Within PBEsol, Na₄Cu₂Ti₂S₇Cl (P3m1, #156) (distant pair) (remark: doubtful) is found to have a mean density of states in a window of roughly ±0.4 eV centred on E_F of 0.365 states/eV per atom.
Zr substituting for Ta in TaVO5 (Pnma) (1 in 4) was studied in PBEsol (remark: doubtful), where its energy of substitution equals 1.03 eV.
Within PBEsol, the neutral v(Mo) defect in MoB₄ (Immm, #71) (supercell of 40 atoms, under boron-rich conditions) is found to have a formation enthalpy of 4.24 eV.
Within PBEsol, HfTiSi₂ (Pmc2₁, #26) is found to have a mean density of states in a window of roughly ±0.2 eV centred on E_F of 0.266 states/eV per atom.
Within r2SCAN, Si₄C (R3m, #160) is found to have a calculated bandgap of 0.00 eV. When Si0.8C0.2 (alloy, amorphous) is measured, the band gap is 2.0 eV (film, plasma-deposited from SiH4 and C2H4).
The neutral v(Mg) defect (site 2 of 4) in Mg₆O₅S (P2/m, #10) (vs. pure elements, 24 atoms/cell) was studied in rVV10 (remark: doubtful: it includes the strain energy of another functional's geometry), where its formation enthalpy equals 5.54 eV.
Pb₂SeTe (R3̄m, #166) was studied in revTPSS (remark: doubtful: it includes the strain energy of another functional's geometry), where its formation energy from the elements equals -0.48 eV/atom.
Cd substituting for In (11-fold site) in Ag3In4 (Amm2) (25% Cd) was studied in PBEsol, where its mean density of states in a window of roughly ±0.4 eV centred on E_F equals 0.321 states/eV per atom.
Within HSE06@PBE, the (0 1 0) facet of GaAlB₂N₄ (Cm, #8) (film thickness 5.7 Å) is found to have a calculated bandgap of 3.74 eV.
Within r2SCAN, a two-dimensional (2D) nanosheet of ZrTiS₂Se₂ (Pm, #6) (2 layers thick) (remark: doubtful) is found to have a conduction band minimum below the vacuum level of 5.57 eV.
In₂AlGa₃Sb₂As₄ (C2, #5) was studied in PBEsol, where its volume equals 26.5 Å³/atom.
Within HSE06@PBE, the neutral v(S) defect (5-fold site) in PbSnS₂ (Amm2, #38) (24-atom simulation cell) is found to have a calculated max. energy gap near E_F of 0.582 eV and a calculated HOMO-LUMO gap of 0.473 eV. In experiments on undoped PbSnS2 (Pnma), the optical gap is 1.05 eV.
The Nb(Ti) defect in HfTiS₄ (P3̄m1, #164) (1 out of 4) was studied in PBEsol (remark: doubtful: it includes the strain energy of another functional's geometry), where its energy of substitution equals 0.94 eV.
TiS₂ (P3̄m1, #164) was studied in LDA, where its mean density of states in a window of roughly ±0.4 eV centred on E_F equals 0.231 states/eV per atom.
The (11-20) surface of MoN (P63/mmc) (5.7 Å film) was studied in PBE, where its mean density of states in a window of roughly ±0.2 eV centred on E_F equals 0.566 states/eV per atom.
The S(Cl) defect in vacancy-ordered double perovskite Cs₂WCl₆ (Fm3̄m, #225) (1 out of 24) was studied in PBE (remark: doubtful), where its mean density of states in a window of roughly ±0.4 eV centred on E_F equals 0.700 states/eV per atom.
Within PBE, TbVO4 (I41/amd) is found to have an a of 7.246 Å, a c lattice constant of 6.345 Å, a calculated density of 5.459 g/cm³, a ⟨d_NN⟩ of 1.828 Å and a Tb–neighbour distance averaged over the 8 closest atoms of 2.404 Å. Experimentally, it has a = 7.177, c = 6.329 Å.
The (112̄0) facet of KO₃Cl phase II (R3m, #160) (film thickness 17.1 Å) was studied in HSE06@PBE, where its conduction band minimum below the vacuum level equals 0.76 eV.
Within PBE+D3(BJ), the (001) surface of LiSbS2 (C2/c) (8.2 Å film) is found to have an E_vac − E_VBM of 4.33 eV.
Within r2SCAN, the (1 0 0) facet of ZrO₂ (Pca2₁, #29) (film thickness 10.5 Å) is found to have an E_vac − E_VBM of 7.63 eV.
The (1 0 0) facet of orthorhombic Cu₂GeSe₃ (Imm2, #44) (film thickness 6.0 Å) was studied in PBEsol, where its work function equals 5.13 eV.
Within r2SCAN, ScAlSi₂O₇ (C2, #5) is found to have a volume of 10.4 Å³/atom.
Within PBE+D3(BJ), NaSbSeTe (R3m, #160) (remark: doubtful) is found to have a directional harmonic mean hole mass ⟨1/m_h*⟩⁻¹ of 0.461 m0.
Within r2SCAN, SiGeN2O (P21) is found to have a shear modulus (VRH average) of 81.68 GPa, an isotropic Young's modulus in the Voigt–Reuss–Hill (VRH) scheme of 193.9 GPa, an E_mix (ref. Si₂N₂O and Ge₂N₂O, both Cmc21) of 2.646 meV/atom, a Poisson's ratio (Voigt–Reuss–Hill average) of 0.187, a longitudinal wave velocity of the polycrystalline aggregate of 7.515 km s⁻¹ and a polycrystalline shear wave velocity of 4.664 km s⁻¹.